DFT results

Formula  Symmetry  Method  Formation energy [eV per atom]
orthorhombic Al₂Te₂Se  Cmc2₁, no. 36  r2SCAN+rVV10  -0.65
Pt14Te25  P3  optB86b-vdW  -0.35
orthorhombic PaOI₃  Pnma, no. 62  r2SCAN+rVV10  -1.89
monoclinic Y₂ScTiGe₂  Cm, no. 8  r²SCAN  -0.83